Simulation summary

Ni4KSe3 [P4/mmm] by r2SCAN+rVV10 => theoretical band gap 0.00 eV
TaAc2LiO6 [P2_1/c] by HSE06 => theoretical band gap 5.74 eV
Zr3Rh2IrSn3 [P-62m] by r2SCAN => theoretical band gap 0.00 eV
ThBeO3 [Pm-3m] by DD-r2SCANH with spin-orbit coupling => theoretical band gap 4.53 eV
PbLiBr3 [Pnma] by HSE06 => theoretical band gap 4.01 eV
HgTlSeS [C2] by DD-RSH-CAM with spin-orbit coupling => theoretical band gap 1.80 eV
tungsten(VI) oxide [P2_1/c] by HSE06 => theoretical band gap 3.18 eV [experiment: WO3 (phase not stated): band gap = 2.8 eV (indirect, approximate)]
HfNaON [R3m] by HSE06 => theoretical band gap 4.77 eV